Formula, System, Functional, Remark, Quadrupole coupling C_Q of ⁶⁷Zn [MHz]
amorphous-phase InGaZnO₄, "Zn atom (bonded to 4 O; 3.34 Å from the defect) at an O vacancy holding one H (charge +1; as H on metal; the missing O was bonded to 3 In and 1 Zn; nearest metals Zn at 1.8 Å, In at 2.2 Å, In at 2.3 Å, In at 2.5 Å and Zn at 3.0 Å)", HSE06 on r2SCAN geometries, such values missed their lab check; a learned potential made the glass, -14.0